orthorhombic ZrIrCu (Cmcm) was studied in DFT (r2SCAN), where its longest center-to-vertex distance in the Zr coordination polyhedron equals 3.374 Å.
Within DFT (r2SCAN), orthorhombic ZrRhPdAu (Pmmm) (-1.6% uniaxial strain along [010]) is found to have a longest center-to-vertex distance in the Zr coordination polyhedron of 2.904 Å and a mean transverse normal strain of 0.590 %.
Within DFT (r2SCAN), Ba2YZrO6 (C2/m) (+1.2% biaxial strain in the (001) plane) is found to have a longest center-to-vertex distance in the Zr coordination polyhedron of 2.104 Å and a perpendicular strain ε⊥ along the (001) normal of -1.014 %.
Within hybrid DFT (HSE06), orthorhombic BaZrF6 (Cmme) (+3% biaxial strain in the (001) plane) is found to have a longest center-to-vertex distance in the Zr coordination polyhedron of 2.289 Å and a perpendicular strain ε⊥ along the (001) normal of -3.275 %.
Within r2SCAN+D3(BJ), orthorhombic ZrSe5 (Cmcm) (-0.8% uniaxial strain along [001]) is found to have a longest center-to-vertex distance in the Zr coordination polyhedron of 2.757 Å and a mean transverse normal strain of 0.136 %.
orthorhombic ZrNi5 (Cmmm) (+0.8% uniaxial strain along [010]) was studied in DFT (r2SCAN), where its longest center-to-vertex distance in the Zr coordination polyhedron equals 2.638 Å and its mean transverse normal strain equals -0.309 %.
Within DFT (r2SCAN), orthorhombic ZrGe (Cmcm) (+1.5% biaxial strain in the (001) plane) is found to have a longest center-to-vertex distance in the Zr coordination polyhedron of 3.073 Å and a perpendicular strain ε⊥ along the (001) normal of -1.219 %.
orthorhombic Zr4RuCu (Cmmm) (+1% biaxial strain in the (100) plane) was studied in DFT (r2SCAN), where its longest center-to-vertex distance in the Zr coordination polyhedron equals 3.317 Å and its perpendicular strain ε⊥ along the (100) normal equals -0.971 %.
Within DFT (r2SCAN), SrZrAs2O8 (C2/m) (at 8 GPa) is found to have a longest center-to-vertex distance in the Zr coordination polyhedron of 2.093 Å and a ΔV/V0 of -12.85 %.
Within DFT (r2SCAN), C49 ZrSi2 (-3% biaxial strain in the (001) plane) is found to have a longest center-to-vertex distance in the Zr coordination polyhedron of 2.888 Å and a perpendicular strain ε⊥ along the (001) normal of 1.665 %.
Within DFT (r2SCAN), orthorhombic Zr4CN (Cmmm) (+2% biaxial strain in the (010) plane) is found to have a longest center-to-vertex distance in the Zr coordination polyhedron of 2.338 Å and a perpendicular strain ε⊥ along the (010) normal of -1.214 %.
orthorhombic Hf2ZrGa3 (Cmmm) was studied in DFT (r2SCAN), where its longest center-to-vertex distance in the Zr coordination polyhedron equals 3.013 Å.
Within hybrid DFT (HSE06), orthorhombic ZrSi2C3 (Imm2) (-1.2% biaxial strain in the (100) plane) is found to have a longest center-to-vertex distance in the Zr coordination polyhedron of 2.196 Å and a perpendicular strain ε⊥ along the (100) normal of 0.525 %.
Within DFT (r2SCAN), monoclinic Zr6Al2GaC3 (C2/m) (-1% biaxial strain in the (001) plane) is found to have a longest center-to-vertex distance in the Zr coordination polyhedron of 2.294 Å and a perpendicular strain ε⊥ along the (001) normal of 0.597 %.
Within HSE06+D3, monoclinic ZrSe2Br2 (C2/m) (-2.4% biaxial strain in the (001) plane) is found to have a longest center-to-vertex distance in the Zr coordination polyhedron of 2.790 Å.
Li2Ba2ZrS5 (C2/m) (-1% biaxial strain in the (001) plane) was studied in DFT (r2SCAN), where its longest center-to-vertex distance in the Zr coordination polyhedron equals 2.651 Å and its perpendicular strain ε⊥ along the (001) normal equals 0.934 %.
Within DFT (r2SCAN), ZrGeO4 (Cmmm) is found to have a longest center-to-vertex distance in the Zr coordination polyhedron of 2.119 Å.
Within DFT (r2SCAN), orthorhombic HfZrPt2Ga4 (Amm2) (at 16 GPa) is found to have a longest center-to-vertex distance in the Zr coordination polyhedron of 3.457 Å and a ΔV/V0 of -8.066 %.
Within DFT (r2SCAN), orthorhombic Zr2Ta2SiGe (Imma) (-1% biaxial strain in the (001) plane) is found to have a longest center-to-vertex distance in the Zr coordination polyhedron of 2.830 Å and a perpendicular strain ε⊥ along the (001) normal of 0.471 %.
monoclinic ZrTiTe4 (P2/m) (-3% uniaxial strain along [001]) was studied in r2SCAN+D3(BJ), where its longest center-to-vertex distance in the Zr coordination polyhedron equals 2.876 Å and its mean transverse normal strain equals 0.669 %.
Within r2SCAN+D3(BJ), HfZrSnS6 (Cm) (+1% biaxial strain in the (001) plane) is found to have a longest center-to-vertex distance in the Zr coordination polyhedron of 2.663 Å and a perpendicular strain ε⊥ along the (001) normal of -0.613 %.
Within r2SCAN+D3(BJ), monoclinic HfZrSe2Te2 (Cm) (+3% biaxial strain in the (100) plane) is found to have a longest center-to-vertex distance in the Zr coordination polyhedron of 2.935 Å and a perpendicular strain ε⊥ along the (100) normal of -1.506 %.
orthorhombic ZrO2 (Pca2_1) was studied in DFT (r2SCAN), where its longest center-to-vertex distance in the Zr coordination polyhedron equals 2.268 Å.
Ir6Zn3ZrAl2 (Immm) (-0.75% biaxial strain in the (100) plane) was studied in DFT (r2SCAN), where its longest center-to-vertex distance in the Zr coordination polyhedron equals 3.033 Å and its perpendicular strain ε⊥ along the (100) normal equals 0.605 %.